DFT results

Calculations on RhIr₅B₄ (C2/m) with DFT-r2SCAN yield a reflectance (450 nm) of 45 %, a reflectance (550 nm) of 54 %, a reflectance (633 nm) of 57 % and a reflectance (650 nm) of 57 %. Calculations on CaLaAu₂ (Amm2) with DFT-r2SCAN yield a mean Bader basin volume (Ca) of 14.7 Å³, a mean Bader basin volume (La) of 23.7 Å³ and a mean Bader basin volume (Au) of 33.8 Å³. Calculations on LaHBrCl (R3m) with r²SCAN+rVV10 yield an electron density of states mass of 9.9 m_e, an effective density of conduction states at 300 K of 7.8e+20 per cm³, a distance to the next conduction band of 0.09 eV, a hole mass of 2.6 m_e, a hole density of states mass of 10 m_e and an effective density of valence states at 300 K of 8.3e+20 per cm³. With DFT-r2SCAN, we obtain for Pd₆AuIn (C2/m) a permittivity at 633 nm (ε1) of -9.8 and a permittivity at 633 nm (ε2) of 18. Calculations on Ni3Ti-type HfPd₃ with DFT-r2SCAN yield a colour CIELAB (L*) of 80, a colour CIELAB (a*) of -1, a colour CIELAB (b*) of -4 and a colour CIELAB (C*) of 4. With DFT-r2SCAN, we obtain for TiNbGe (I4/mmm) an electrons per atom (filled shells, Ge 4p) of 3.1 and a band centre from the Fermi level (filled shells, Ge 4p) of -3.04 eV. With DFT-r2SCAN, we obtain for CaPbCdO₂Cl₂ (Cm) a distance to the next valence band of 0.69 eV. With r²SCAN+rVV10, we obtain for C₁₀H₁₅LiO₂S (P1̄) a mean Bader charge (Li) of 0.89 e, a mean Bader charge (H) of 0.03 e, a mean Bader charge (C) of 0.08 e, a mean Bader charge (O) of -1.15 e and a mean Bader charge (S) of 0.13 e. Calculations on YbHgO₂ (R3̄m) with DFT-r2SCAN yield a mean Bader basin volume (Yb) of 12.6 Å³, a mean Bader basin volume (Hg) of 26.1 Å³ and a mean Bader basin volume (O) of 14.4 Å³. Calculations on SrLaNi₂Sb₂ (P3̄m1) with DFT-r2SCAN yield a mean Bader basin volume (Sr) of 20.0 Å³, a mean Bader basin volume (La) of 22.6 Å³, a mean Bader basin volume (Ni) of 19.5 Å³ and a mean Bader basin volume (Sb) of 33.1 Å³. Calculations on InPS₄ (C2/m) with r²SCAN + spin-orbit coupling yield a valence spin splitting of 0.00 meV, a valence spin splitting coefficient α of 0.00 eV Å, a conduction spin splitting of 0.00 meV and a conduction spin splitting coefficient α of 0.00 eV Å. Calculations on BaCo₂Al₃ (Cmcm) with DFT-r2SCAN yield a field gradient Vzz (Ba) of -14.6 ×10²¹ V/m², a field gradient's asymmetry (Ba) of 0.36, a quadrupole coupling size (Ba) of 83.4 MHz, a highest NQR line (Ba) of 42.6 MHz, a field gradient Vzz (Co) of -1.88 ×10²¹ V/m² and a field gradient's asymmetry (Co) of 0.42.